Compound, Symmetry, System, Functional, Remark, Result
SO3, P21/c, -, GW (G0W0 from HSE06), -, calculated widest DOS gap near the Fermi level EF 9.621 eV; calculated E_gap (HOMO-LUMO) 9.621 eV
Ti5AlPb2, I4/mcm, "(101) surface, 9.3 Å film", HSE06, doubtful: it includes the strain energy of another functional's geometry, surface energy per unit area 1.62 J/m²
AuAgFr2Cl6, No. 139, -, PBEsol, -, electron effective mass m* 0.31 m0
TiNbCSn, P-6m2, "Ga substituting for Sn (next to 6 Nb and 6 Sn), 1 in 8", PET-MAD-S 1.6 (machine-learned potential), -, substitution energy E_sub -0.56 eV
monoclinic wolframite NbScO4, -, "Ir_Nb, 1 in 4", HSE06, doubtful, largest local spin magnetic moment μ_spin 0.989 μB
In3TiSc12, No. 123, -, HSE06, -, electronic DOS in a window of about ±0.4 eV centered on the Fermi energy 1.057 states/eV per atom
FeCaC(101) slab, No. 129, 12.6 Å film, HSE12s, -, electronic DOS in a window of about ±0.2 eV centered on the Fermi energy 0.285 states/eV per atom
Nb4N5(110) slab, No. 87, 9.7 Å film, HSE06, doubtful, electron work function 3.41 eV
ordered CdS0.5Se0.5, No. 25, "Vac_Cd^{×} (site 2 of 6), 32-atom cell", r2SCAN, -, calculated widest DOS gap near the Fermi level EF 1.413 eV; calculated E_gap (HOMO-LUMO) 0.000 eV
CuRuSrO5, No. 15, "Ru_Cu^{×}, 32-atom cell", r2SCAN+SOC, -, electronic DOS in a window of about ±0.4 eV centered on the Fermi energy 0.639 states/eV per atom
Al3GaP2As2, No. 38, -, HSE06, -, cell parameter a 3.945 angstrom; unit-cell parameter b 7.886 angstrom; c-axis lattice parameter 11.15 angstrom; crystallographic density Dx 3.470 g/cm^3; avg. NN distance rNN 2.401 angstrom; average bond length from P to its 4 closest atoms 2.388 angstrom
SnMg3SrN4(010) slab, No. 8, 3.4 Å film, PBEsol, -, calculated minimum vertical band gap 0.557 eV